Computed values

1. CH3CH2CH3* → CH3CH2CH2* + H* on the Si-terminated NbSi2(10-12) surface: r2SCAN+rVV10//rev-vdW-DF2 (remark: not checked against measurements) ΔrE for separately adsorbed species -0.58 eV